Calculated properties

crystal & symmetry & system & method & remark & result \\
\hline
CuGeAsSe(11$\bar{2}$0) & R3m & 3.9 Å film & r²SCAN & - & average nearest-neighbour interatomic distance 2.337 Å; z$_{max}$ − z$_{min}$ of the slab's atomic positions 2.590 Å; min. internuclear distance 2.332 Å \\
CaIr$_2$GaSi & - & thin (100)-oriented layer, about 8 Å thick (on the ordered crystal's own axes), with Sr for the outermost Ca & PBEsol & - & average nearest-neighbour interatomic distance 2.523 Å; height difference Δz between the highest and lowest atoms 6.517 Å; separation between a replacement atom and the closest atom in the rest of the thin film 3.208 Å \\
Cr$_2$Hf$_2$C$_3$(001) & C2/m & 9.7 Å film & PBEsol & - & average nearest-neighbour interatomic distance 1.997 Å; z$_{max}$ − z$_{min}$ of the slab's atomic positions 7.925 Å; min. internuclear distance 1.846 Å \\
Pt3Au & P4/mmm & (110) surface, 3.9 Å film & r²SCAN & - & average nearest-neighbour interatomic distance 2.738 Å; z$_{max}$ − z$_{min}$ of the slab's atomic positions 2.102 Å; min. internuclear distance 2.688 Å \\
Mg$_4$Co(001) & C2/c & 11.7 Å film & PBEsol & - & average nearest-neighbour interatomic distance 2.503 Å; z$_{max}$ − z$_{min}$ of the slab's atomic positions 10.48 Å; min. internuclear distance 2.230 Å \\
Ca4Ag2Ga & R-3m & (10-11) surface, 8.8 Å film & r²SCAN & - & average nearest-neighbour interatomic distance 3.041 Å; z$_{max}$ − z$_{min}$ of the slab's atomic positions 7.673 Å; min. internuclear distance 3.000 Å \\
Pd$_5$Au$_7$ & - & thin (100)-oriented layer, about 13 Å thick ({10-12} on the underlying hexagonal axes), with Cd for the outermost Au & PBEsol & - & average nearest-neighbour interatomic distance 2.785 Å; height difference Δz between the highest and lowest atoms 11.23 Å; separation between a replacement atom and the closest atom in the rest of the thin film 2.804 Å \\
WRu$_5$ & - & thin (10$\bar{1}$0)-oriented layer, about 8 Å thick ({11-20} on the underlying hexagonal axes), with Co for the outermost Ru & PBEsol & - & average nearest-neighbour interatomic distance 2.483 Å; height difference Δz between the highest and lowest atoms 6.322 Å; separation between a replacement atom and the closest atom in the rest of the thin film 2.457 Å \\
Pt$_8$Ga(110) & I4/mmm & 11.7 Å film & r²SCAN & - & average nearest-neighbour interatomic distance 2.695 Å; z$_{max}$ − z$_{min}$ of the slab's atomic positions 9.625 Å; min. internuclear distance 2.644 Å \\
Mg$_2$Zn$_3$S$_3$Te$_2$(11$\bar{2}$0) & R3m & 4.1 Å film & HSE06 & - & average nearest-neighbour interatomic distance 2.348 Å; z$_{max}$ − z$_{min}$ of the slab's atomic positions 2.922 Å; min. internuclear distance 2.258 Å \\
NiTe & R3m & two-dimensional (2D) nanosheet, 1 layer & r2SCAN+D3(BJ) & - & average nearest-neighbour interatomic distance 2.474 Å; height difference Δz between the highest and lowest atoms 3.616 Å; unit-cell parameter a 3.764 Å \\
Eu$_2$CN$_2$Cl$_2$(100) & C2/m & 14.2 Å film & PBEsol & - & average nearest-neighbour interatomic distance 2.031 Å; z$_{max}$ − z$_{min}$ of the slab's atomic positions 12.15 Å; min. internuclear distance 1.235 Å \\
Rb$_2$NaMnF$_6$(100) & I4/mmm & 8.8 Å film & HSE06 & - & average nearest-neighbour interatomic distance 2.151 Å; z$_{max}$ − z$_{min}$ of the slab's atomic positions 8.428 Å; min. internuclear distance 1.813 Å \\
Ni$_3$Sb(100) & I4/mmm & 5.5 Å film & r²SCAN & - & average nearest-neighbour interatomic distance 2.503 Å; z$_{max}$ − z$_{min}$ of the slab's atomic positions 3.911 Å; min. internuclear distance 2.462 Å \\
VNiGa(11$\bar{2}$0) & P$\bar{6}$m2 & 4.1 Å film & r²SCAN & - & average nearest-neighbour interatomic distance 2.482 Å; z$_{max}$ − z$_{min}$ of the slab's atomic positions 2.728 Å; min. internuclear distance 2.468 Å \\
Sc$_2$CoSi$_2$(100) & P4/mbm & 12.2 Å film & r²SCAN & - & average nearest-neighbour interatomic distance 2.452 Å; z$_{max}$ − z$_{min}$ of the slab's atomic positions 11.27 Å; min. internuclear distance 2.214 Å \\
Ti$_3$Al$_7$(110) & C2/m & 15.0 Å film & r²SCAN & - & average nearest-neighbour interatomic distance 2.701 Å; z$_{max}$ − z$_{min}$ of the slab's atomic positions 14.14 Å; min. internuclear distance 2.597 Å \\
BaPdAgZn(11$\bar{2}$0) & R3m & 6.7 Å film & r²SCAN & - & average nearest-neighbour interatomic distance 2.739 Å; z$_{max}$ − z$_{min}$ of the slab's atomic positions 4.955 Å; min. internuclear distance 2.507 Å \\
Hf4SnS10 & C2/m & sheet, 1 layer & HSE06+D3 & - & average nearest-neighbour interatomic distance 2.523 Å; height difference Δz between the highest and lowest atoms 3.127 Å; unit-cell parameter a 3.621 Å; b-axis length 31.50 Å \\
MnIr$_2$Al$_3$(101) & P4/mmm & 11.2 Å film & r²SCAN & - & average nearest-neighbour interatomic distance 2.542 Å; z$_{max}$ − z$_{min}$ of the slab's atomic positions 10.07 Å; min. internuclear distance 2.460 Å \\
Hg3Zn2Te5 & R3m & (11-20) surface, 9.0 Å film & HSE06 & - & average nearest-neighbour interatomic distance 2.686 Å; z$_{max}$ − z$_{min}$ of the slab's atomic positions 7.543 Å; min. internuclear distance 2.612 Å \\
Li2ZrF6 & P-31m & (10-11) surface, 9.5 Å film & HSE06 & - & average nearest-neighbour interatomic distance 1.921 Å; z$_{max}$ − z$_{min}$ of the slab's atomic positions 9.989 Å; min. internuclear distance 1.828 Å \\
YAlCO(11$\bar{2}$0) & P6$_3$mc & 8.6 Å film & HSE06 & - & average nearest-neighbour interatomic distance 1.945 Å; z$_{max}$ − z$_{min}$ of the slab's atomic positions 6.886 Å; min. internuclear distance 1.725 Å \\
Ti$_2$Ru$_3$Ni$_2$Al$_3$(100) & C2/m & 11.9 Å film & r²SCAN & - & average nearest-neighbour interatomic distance 2.457 Å; z$_{max}$ − z$_{min}$ of the slab's atomic positions 10.66 Å; min. internuclear distance 2.309 Å \\
Mg$_2$InN(11$\bar{2}$0) & P6$_3$/mmc & 4.8 Å film & r²SCAN & - & average nearest-neighbour interatomic distance 2.285 Å; z$_{max}$ − z$_{min}$ of the slab's atomic positions 3.325 Å; min. internuclear distance 1.972 Å \\
Pd$_2$CuIn$_4$(10$\bar{1}$1) & R$\bar{3}$m & 7.3 Å film & r²SCAN & - & average nearest-neighbour interatomic distance 2.673 Å; z$_{max}$ − z$_{min}$ of the slab's atomic positions 5.563 Å; min. internuclear distance 2.614 Å \\
Ti$_5$Co$_4$Cu(110) & P4/mmm & 8.3 Å film & r²SCAN & doubtful & average nearest-neighbour interatomic distance 2.488 Å; z$_{max}$ − z$_{min}$ of the slab's atomic positions 6.536 Å; min. internuclear distance 2.387 Å \\
KScS2 & R-3m & (11-20) surface, 7.6 Å film & HSE06 & - & average nearest-neighbour interatomic distance 2.642 Å; z$_{max}$ − z$_{min}$ of the slab's atomic positions 6.459 Å; min. internuclear distance 2.425 Å \\
LaTaGe(100) & P4/nmm & 4.0 Å film & r²SCAN & - & average nearest-neighbour interatomic distance 2.755 Å; z$_{max}$ − z$_{min}$ of the slab's atomic positions 2.174 Å; min. internuclear distance 2.655 Å \\
In$_2$Sn$_5$(100) & Immm & 8.4 Å film & PBEsol & - & average nearest-neighbour interatomic distance 3.082 Å; min. internuclear distance 2.947 Å \\
Rh$_3$CuZn$_2$(010) & Cmmm & 6.3 Å film & r²SCAN & - & average nearest-neighbour interatomic distance 2.537 Å; z$_{max}$ − z$_{min}$ of the slab's atomic positions 4.369 Å; min. internuclear distance 2.494 Å \\
LaNiO6I & P312 & (11-20) surface, 7.8 Å film & HSE06 & - & average nearest-neighbour interatomic distance 1.891 Å; z$_{max}$ − z$_{min}$ of the slab's atomic positions 6.534 Å; min. internuclear distance 1.806 Å \\